Task: estimate the r²SCAN result for rock-salt CdS (Fm-3m).
Answer: binding energy of a hydrogen-like donor 4.5 meV, orbital radius of a hydrogen-like donor 55.4 Å and static permittivity that screens a point charge 29.0